Computed values

## ScTaB4 (P6/mmm)
r²SCAN results
450 nm reflectance: 51 %
550 nm reflectance: 53 %
633 nm reflectance: 55 %
650 nm reflectance: 55 %

## Ca3AgGa3Ge2 (P-62m)
r²SCAN results
450 nm reflectance: 56 %
550 nm reflectance: 64 %
633 nm reflectance: 58 %
650 nm reflectance: 56 %

## ScAgGa2 (Pnma)
r²SCAN results
450 nm reflectance: 58 %
550 nm reflectance: 59 %
633 nm reflectance: 58 %
650 nm reflectance: 58 %

## MgCu5Ga7 (Imm2)
r²SCAN results
450 nm reflectance: 74 %
550 nm reflectance: 76 %
633 nm reflectance: 77 %
650 nm reflectance: 77 %

## Y3C2Sb (P63/mmc)
r²SCAN results
450 nm reflectance: 37 %
550 nm reflectance: 47 %
633 nm reflectance: 46 %
650 nm reflectance: 44 %

## BaSrNi2As4 (Amm2)
r²SCAN results
450 nm reflectance: 37 %
550 nm reflectance: 44 %
633 nm reflectance: 48 %
650 nm reflectance: 49 %

## Ta4RhIr3 (Pmmm)
r²SCAN results
450 nm reflectance: 57 %
550 nm reflectance: 51 %
633 nm reflectance: 44 %
650 nm reflectance: 42 %

## SrYPt4 (F-43m)
r²SCAN results
450 nm reflectance: 59 %
550 nm reflectance: 57 %
633 nm reflectance: 54 %
650 nm reflectance: 54 %